Compound	Case	Theory	Remark	Result
CoCp(CO)2 adsorbed on 4H-SiC(0001), with one OH on each top Si atom	coverage 1.02 per nm², intact	r2SCAN+rVV10	not checked against measurements; an idealized termination	adsorption energy (negative if bound) -0.59 eV
the aqueous cleavage of the Ta-N bond of TaO(OH)2-NHTaO(OH)2 (a cluster model of the oxidised surface of a nitride of Ta) by H2O2 (keeping its O-O bond)	3 further explicit waters, etchant at 1 mol/L, a path on which the metal first binds the new group	PBE0-D3(BJ)/SMD//B3LYP-D4	this method missed its lab check; no saddle was found, so a constrained structure stands in for it; includes the metal's uptake of water; the metal may hold too few waters; forms with a further bridge, which can be much lower, were left out	Gibbs energy of the third transition state relative to the separated reactants (Ta-N breaks, 25 °C) -51.7 kJ/mol